Simulation summary

According to r²SCAN, an O atom (bonded to 3 In and 1 Ga; to 2 In and 1 Ga without the defect; 3.96 Å from the defect) at an O vacancy (charge 0; the missing O was bonded to 1 Ga and 2 Zn; nearest metals Ga at 1.5 Å, Zn at 1.5 Å, Zn at 2.2 Å, Ga at 3.2 Å and Ga at 3.6 Å) in amorphous InGaZnO4 (remark: not checked against measurements; a learned potential made the glass; with the core hole its sign may differ) has an O 1s BE shift (initial state only) vs. mean O BE of the defect-free film of 0.18 eV and an initial-state contribution to the O 1s binding energy shift, referenced to the same atom with no defect present of 0.26 eV. At the ωB97M-V//ωB97X-D3(BJ) level, the gas-phase dissociative electron attachment e⁻ + SiH3O → Si(O)H2⁻ + H (parent molecule: siloxy radical) (remark: not checked against measurements) shows a thermodynamic threshold energy at 0 K of 0.55 eV.